Computed values

Formula  Space group  Method  Remark  Top optical phonon [cm-1]
Pb2HgCl6  I4/mmm  SevenNet-0 (machine-learned potential)  without LO-TO splitting  219